Simulation summary

We ran r2SCAN on Ca4AgIn intermetallic [P21/m, no. 11] and found that its ρλ along the worst axis is 40.1 ×10⁻¹⁶ Ω m².
We ran r2SCAN+rVV10 on Y2Ag3SnTe6 [C2/m] and found that its ρλ along the worst axis is 127 ×10⁻¹⁶ Ω m².
We ran r2SCAN on Ba2CaAlSn2 intermetallic [Ibam, no. 72] and found that its ρλ along the worst axis is 102 ×10⁻¹⁶ Ω m².
We ran r2SCAN on ZrNi4Zn3 intermetallic [Pmma, no. 51] and found that its ρλ along the worst axis is 42.1 ×10⁻¹⁶ Ω m².